DFT results

| Crystal | Space group | Functional | Remark | Mixing enthalpy with respect to Cm Ga5AlSb4As2 and Cm Ga5InSb4As2 [meV atom⁻¹] |
|---|---|---|---|---|
| Ga10AlInSb8As4 | P1 | HSE | doubtful: it includes the strain energy of another functional's geometry | -0.279 |